Relaxed structures from a DFT study of the etch step (*CH2)2(*O)SiF + HF(g) + NH3(g) → (*CH2)(*O)SiF2 + *CH3 + NH3(g) (HF breaking the Si-C back bond, with NH3 as the proton's relay; CH2 in place of two of the site's O neighbours) on α-cristobalite SiO2(101) with 4.9 single silanols per nm²

They can include metastable forms and reference structures, such as a clean host or a free molecule. Learned potentials proposed many of the starting structures, and made any amorphous part.

A slab (C2F2H23NO61Si32), relaxed in r2SCAN+rVV10 with the first 40 atoms held:
121
Lattice="12.8567 0 0 -2.0524 12.6918 0 0 0 25" pbc="T T F"
H 7.08 2.814 6
H 3.353 5.987 6
H -0.375 9.16 6
H 8.755 12.333 6
H 1.73 0.184 6.474
H 10.859 3.357 6.474
H 7.132 6.53 6.474
H 3.405 9.703 6.474
O 5.86 1.102 7.332
O 2.133 4.275 7.332
O 11.262 7.448 7.332
O 7.535 10.621 7.332
Si 6.589 2.542 7.355
Si 2.862 5.715 7.355
Si -0.866 8.888 7.355
Si 8.264 12.061 7.355
Si 2.254 0.295 7.843
O 9.267 0.518 7.774
Si 11.383 3.467 7.843
O 5.539 3.691 7.774
Si 7.656 6.64 7.843
O 1.812 6.864 7.774
Si 3.929 9.813 7.843
O 10.941 10.037 7.774
O 0 2.816 7.898
O 9.129 5.989 7.898
O 5.402 9.162 7.898
O 1.675 12.335 7.898
Si 5.232 0.017 8.345
O 2.383 1.84 8.29
Si 1.505 3.19 8.345
O 11.512 5.013 8.29
Si 10.634 6.363 8.345
O 7.785 8.186 8.29
Si 6.907 9.536 8.345
O 4.058 11.358 8.29
O 7.806 2.577 8.414
O 4.078 5.75 8.414
O 0.351 8.923 8.414
O 9.481 12.096 8.414
Si 10.774 11.238 8.845
Si 9.104 1.714 8.861
O 10.407 2.672 8.866
Si 5.378 4.892 8.853
O 6.68 5.849 8.863
Si 1.649 8.063 8.852
O 2.952 9.021 8.865
O -0.772 12.185 8.867
O 1.575 3.933 9.771
O 10.685 7.021 9.815
O 6.933 10.157 9.833
O 5.205 0.6 9.857
O 1.461 7.473 10.345
O 10.504 10.669 10.329
O 8.921 1.148 10.374
O 5.216 4.307 10.354
O 0.438 2.115 11.174
Si 0.984 3.634 11.229
O 9.215 5.355 11.191
Si 4.573 0.458 11.348
Si 10.02 6.757 11.252
O 5.518 8.485 11.292
Si 6.294 9.903 11.286
O 1.762 11.716 11.477
O 3.509 1.673 11.601
O -0.17 4.71 11.587
O 9.014 7.964 11.609
O 5.283 11.111 11.639
O 11.136 0.843 11.812
Si 9.608 1.362 11.842
Si 11.099 10.812 11.823
Si 5.723 4.506 11.88
Si 1.95 7.648 11.878
O -0.319 10.089 11.871
O 7.205 3.889 12.104
O 3.428 7.037 12.092
O 9.637 2.95 12.189
O -1.514 12.357 12.238
Si 12.654 1.101 12.26
O 2.141 3.805 12.338
Si 8.753 4.29 12.324
O 5.831 6.068 12.264
O 2.053 9.203 12.298
H 6.339 1.645 12.422
O 11.175 6.731 12.384
Si 4.962 7.424 12.39
O 7.471 9.938 12.4
Si 1.144 10.541 12.401
C 5.871 0.676 12.625
Si -0.37 5.847 12.727
Si 3.355 2.814 12.757
O 0.91 6.83 12.818
Si 8.794 9.081 12.758
O 10.061 10.085 12.838
O 4.714 3.699 12.851
Si 5.187 12.187 12.851
C 8.8 0.391 13.19
H 5.381 0.773 13.603
H 7.5 12.375 13.55
O -0.084 1.786 13.736
O 8.974 4.959 13.798
O 5.095 8.046 13.887
H 8.589 1.08 14.016
O 1.056 10.956 13.957
H 0.822 1.819 14.09
H 9.889 4.94 14.116
O -0.723 5.124 14.148
O 2.885 2.193 14.17
H 5.996 8.202 14.197
O 8.472 8.362 14.183
F 4.88 11.298 14.174
H -0.372 4.235 14.272
H 8.782 7.457 14.296
H 1.306 11.844 14.314
H 3.388 1.484 14.647
F 4.071 0.217 15.278
H 2.181 10.149 15.505
H 3.78 10.565 15.496
H 2.574 11.749 15.815
N 2.895 10.702 15.985
H 2.972 10.444 16.961

A slab (C2FH19O61Si32), relaxed in r2SCAN+rVV10 with the first 40 atoms held:
115
Lattice="12.8567 0 0 -2.0524 12.6918 0 0 0 25" pbc="T T F"
H 7.08 2.814 6
H 3.353 5.987 6
H -0.375 9.16 6
H 8.755 12.333 6
H 1.73 0.184 6.474
H 10.859 3.357 6.474
H 7.132 6.53 6.474
H 3.405 9.703 6.474
O 5.86 1.102 7.332
O 2.133 4.275 7.332
O 11.262 7.448 7.332
O 7.535 10.621 7.332
Si 6.589 2.542 7.355
Si 2.862 5.715 7.355
Si -0.866 8.888 7.355
Si 8.264 12.061 7.355
Si 2.254 0.295 7.843
O 9.267 0.518 7.774
Si 11.383 3.467 7.843
O 5.539 3.691 7.774
Si 7.656 6.64 7.843
O 1.812 6.864 7.774
Si 3.929 9.813 7.843
O 10.941 10.037 7.774
O 0 2.816 7.898
O 9.129 5.989 7.898
O 5.402 9.162 7.898
O 1.675 12.335 7.898
Si 5.232 0.017 8.345
O 2.383 1.84 8.29
Si 1.505 3.19 8.345
O 11.512 5.013 8.29
Si 10.634 6.363 8.345
O 7.785 8.186 8.29
Si 6.907 9.536 8.345
O 4.058 11.358 8.29
O 7.806 2.577 8.414
O 4.078 5.75 8.414
O 0.351 8.923 8.414
O 9.481 12.096 8.414
Si 5.379 4.893 8.848
Si 10.776 11.24 8.846
Si 9.099 1.713 8.86
O 10.407 2.667 8.866
O 6.68 5.849 8.864
Si 1.649 8.064 8.855
O 2.953 9.018 8.865
O -0.774 12.19 8.866
O 5.232 0.619 9.85
O 1.582 3.901 9.789
O 10.678 7.016 9.818
O 6.93 10.152 9.834
O 5.217 4.295 10.343
O 10.536 10.679 10.34
O 8.873 1.14 10.361
O 1.446 7.492 10.353
O 0.362 2.107 11.174
Si 0.962 3.604 11.237
O 9.223 5.344 11.203
Si 4.568 0.4 11.313
Si 10.021 6.751 11.26
O 5.535 8.463 11.295
Si 6.291 9.891 11.29
O 1.749 11.658 11.324
O 3.476 1.604 11.572
O -0.16 4.706 11.593
O 9.017 7.955 11.626
O 5.27 11.088 11.642
O 11.072 0.769 11.754
Si 9.554 1.331 11.83
Si 11.099 10.817 11.847
Si 5.735 4.498 11.863
Si 1.952 7.648 11.886
O 3.427 7.017 12.049
O -0.315 10.116 11.951
O 7.208 3.868 12.095
Si 12.565 1.079 12.235
O 9.641 2.922 12.168
Si 8.76 4.264 12.322
O 5.825 6.049 12.264
O 2.055 9.199 12.327
O -1.538 12.371 12.278
O 2.116 3.71 12.367
O 11.185 6.727 12.384
Si 4.955 7.41 12.389
O 7.469 9.931 12.402
Si 1.187 10.556 12.377
H 6.231 1.58 12.552
C 5.795 0.581 12.663
Si 3.382 2.759 12.698
Si -0.364 5.844 12.735
O 4.71 3.673 12.817
O 0.92 6.817 12.823
Si 8.79 9.076 12.773
O 10.051 10.091 12.842
Si 5.148 12.121 12.897
C 8.739 0.393 13.193
H 5.24 0.596 13.608
H 7.448 12.403 13.586
O -0.259 1.785 13.715
O 8.968 4.911 13.805
O 5.027 8.003 13.888
O 1.266 11.143 13.888
H 8.509 1.1 13.999
H 0.951 12.038 14.04
O 3.1 1.997 14.125
H 9.879 4.914 14.13
O -0.713 5.101 14.146
H 0.538 1.614 14.227
H -0.439 4.18 14.214
H 5.861 8.338 14.229
O 8.49 8.381 14.207
F 4.879 11.236 14.198
H 8.774 7.471 14.336
H 3.362 2.461 14.924
